Calculated properties

ωB97M-V/SMD//B3LYP-D4 with no outer waters gives [Ca(HPO₄)(H₂O)₇] in aqueous solution (dodecahedral, singlet, ligand bound by 1 phosphoryl O, protonated at phosphoryl O; ligand, in any protonation state: phosphate) a Wiberg bond order from Ca to the ligand's phosphoryl O of 0.06, a lowest Wiberg bond order from Ca to water of 0.04 and a highest Wiberg bond order from Ca to water of 0.06.